DFT results

Q: What does r2SCAN with semicore states give for a Zn atom (bonded to 4 O at 1.90 to 2.04 Å) in non-crystalline In–Ga–Zn oxide with [In]:[Ga]:[Zn] = 1:1:2 (quenched structure 8, no defects) (remark: such values missed their lab check; a learned potential made the glass)?
A: The ⁶⁷Zn quadrupole coupling C_Q (eQV_zz/h) is -22.6 MHz.

Task: estimate the DD-RSH-CAM result for Te on As's site in luzonite Ga3AlAs4 (space group P-43m) (an ordered alloy) (remark: this method missed its lab check).
Answer: max. stable charge state q 1 e and lowest stable net charge 0.00 e

Q: What does r2SCAN meta-GGA give for a Ga atom (bonded to 4 O; 3.25 Å from the defect) at interstitial H (charge -1; as H on metal; nearest metals In at 1.8 Å, Ga at 1.9 Å, Ga at 2.6 Å, In at 2.7 Å and Ga at 3.2 Å) in amorphous In-Ga oxide (In:Ga = 1:2) (remark: such values missed their lab check; a learned potential made the glass; usually not the lowest form at this charge)?
A: The quadrupole interaction constant C_Q of the ⁷¹Ga nucleus is -9.9 MHz and the asymmetry parameter of the nuclear quadrupole interaction is 0.81.

Task: estimate the PBEsol ΔSCF on HSE06 geometries result for an Al atom (bonded to 5 O at 1.77 to 2.25 Å; 3.3 Å from the defect's centre; 1.9 Å into the amorphous Al2O3 from the interface at the Ga face (0001) of Al0.25Ga0.75N) at interstitial H (charge +1; 0.7 Å into the amorphous Al2O3 from the interface at the Ga face (0001) of Al0.25Ga0.75N) in a stack of Al0.25Ga0.75N(0001) with an overlayer of Al2O3 (remark: atoms' shifts narrowly missed their lab check; one small model of the interface; the glass has partly ordered; a bond of the stack has broken; the frozen core made Al's shifts 12% off in test molecules; includes this model's interface dipole).
Answer: ΔEB(Al 2p) with respect to the mean EB inside the Al0.25Ga0.75N without the defect 1.23 eV, Al 2p ΔBE (initial-state part, ref. mean BE inside Al0.25Ga0.75N without the defect) 0.58 eV and ΔEB(Al 2p), final-state component, referred to the average line inside the Al0.25Ga0.75N in the defect-free structure 0.65 eV

Task: estimate the HISS result for Mg on Si's site next to P on Si's site in alpha-quartz SiO2 (space group P3221) (net spin 0 μB at charge +1 and 1 μB at charge 0, in a metastable form at charge 0) (remark: it has rearranged away from the named sites; a lower electronic state was found; such values missed their lab check).
Answer: vertical optical emission energy, conduction band to defect, charge +1 before capture 1.00 eV and vertical photoionization energy for hole emission from charge state +1 7.97 eV

Task: estimate the DD-r2SCAN result for a S substitutional on O paired with a N substitutional on O in monoclinic hafnium(IV) oxide (space group No. 14) (lowest-energy configuration for each charge state) (remark: its two charges lie on unlike sites or axes; not checked against measurements).
Answer: (1−/1+) CTL above the VBM 3.34 eV, pressure dependence of the (+1/-1) level above EV, d(ET − EV)/dP 0 meV/GPa and d(EC − ET)/dp, +1/-1 level 8 meV/GPa

Q: What does RPBE//rev-vdW-DF2 give for the reaction Ir(C2H4)2(acac)* → Ir(C2H4)2* + acac* on Ir(111) precovered with 7.4 Si per nm² (1.61 nm² cell, acac: acetylacetonate)?
A: The activation barrier relative to the adsorbed reactant is 0.46 eV and the TS energy vs. gas-phase reactant is -0.70 eV.

Q: What does rev-vdW-DF2//r2SCAN+rVV10 give for the etch step (*N)SiF3 + HF(g) + H2O(g) → *NH + H2O(g) + SiF4(g) (HF breaking the last Si-N back bond, with H2O as the proton's relay; once the site has reacted with 2 HF) on (0001)-oriented β-Si3N4 covered by OH and NH species at respective areal densities of 6.0 and 6.0 per nm² (cell area 1.50 nm²) (remark: not checked against measurements; the adsorbed state has already changed a bond; the reference surface relaxed to a lower form; the surface is metastable, as it has a lower form)?
A: The total adsorption energy of the two co-adsorbed reactants (negative for exothermic adsorption) is -1.20 eV.

Task: estimate the optB88-vdW//rev-vdW-DF2 result for the reaction SiIN(CH3)2* → N(CH3)2* + SiI* on Si-terminated HfSi(210) (axes b < c < a) (remark: the same calculation in rev-vdW-DF2 missed its lab check).
Answer: activation barrier relative to the adsorbed reactant 0.82 eV

Q: What does GGA-PBEsol give for a W interstitial defect in wurtzite beryllium monoxide (space group No. 186) (most stable configuration on the diffusion path) (remark: a rival form or path lies close; not checked against measurements)?
A: The defect relaxation volume in charge state +2 at EF = E_VBM is 22.1 Å³ and the defect relaxation volume in charge state +2 at EF = E_CBM is 37.5 Å³.

Q: What does optB88-vdW//rev-vdW-DF2 give for the reaction H2* → 2 H* on Si-terminated C54-TiSi2(111) precovered with 10.3 Cl per nm² (supercell area of 1.36 nm²) (remark: the same calculation in rev-vdW-DF2 missed its lab check on clean surfaces' barriers; the surface itself rearranges; the layer rearranges into a lower form than its reference; an adsorbed state may be short-lived; the layer has a lower arrangement that the search missed; the barrier may be far too high, as the path may not begin at the reactant's lowest pose; counts from the reactant's rearranged layer; the top may be too high, as its layer is in a higher form than the reactant's; may include a further rebuilding of the surface)?
A: The activation barrier relative to the adsorbed reactant is 0.51 eV.

Q: What does HSE06 hybrid DFT give for wurtzite-structure ZnS with 4.17% of its cation sites occupied by Mg (single-domain, fully relaxed Zn46Mg2S48 supercell, one special quasi-random structure) (remark: not checked against measurements)?
A: The piezoelectric stress coefficient e33 is 0.18 C/m2, the piezoelectric stress coefficient e31 is -0.14 C/m2, the piezoelectric stress coefficient e15 is -0.10 C/m2 and the e31,f piezoelectric coefficient of a substrate-clamped film is -0.19 C/m2.

Task: estimate the LAK ΔSCF on r2SCAN geometries result for an O atom (of a hydroxyl; neighbours Ga at 1.98 Å (which has 4 O), Zn at 2.05 Å (4 O), In at 2.23 Å (6 O); H at 1.023 Å; 1.02 Å from the defect) at interstitial H (charge +1; as a hydroxyl; nearest metals Zn at 2.4 Å, Ga at 2.5 Å, In at 2.6 Å, In at 2.8 Å and In at 2.9 Å) in non-crystalline In–Ga–Zn oxide with [In]:[Ga]:[Zn] = 4:1:1 (remark: a learned potential made the glass; without the cell's charged background, about 0.2 eV higher per unit of positive charge).
Answer: ΔEB(O 1s) with respect to the pristine-film O average 2.29 eV

Q: What does HISS give for a vacancy on the In sublattice paired with a Si substitutional on Ga in indium gallium zinc oxide (InGaZnO4) (space group No. 10) (cations ordered, In site, first shell of 6 O with mean distance 2.19 Å, m_tot = 1 μB at q = -1 and 0 μB at q = -2)?
A: The generalised configuration coordinate offset ΔQ between the -1 and -2 charge states is 3.26 amu^½ Å and the max. atomic displacement, -1/-2 is 0.21 angstrom.

Q: What does r2SCAN meta-GGA give for an O substitutional on N in aluminium nitride (AlN) (spin-polarized, total moment 0 μB at charge state +1 and 1 μB at charge state 0) (remark: one charge is never the lowest (negative U); such barriers missed their lab check, and real ones can be far lower)?
A: The Eb,p (classical, CC diagram, q = 0 before capture) is 1.82 eV.

Q: What does LAK with a full core hole on r2SCAN geometries give for the mean spectrum of 64 random O atoms in non-crystalline In–Ga–Zn oxide with [In]:[Ga]:[Zn] = 2:3:1 (no defects present, broadening width 1 eV, energy scale anchored to the peak measured in ZnO) (remark: not checked against measurements; a learned potential made the glass)?
A: The X-ray absorption cross section at the single peak of the oxygen K edge is 0.92 Mb.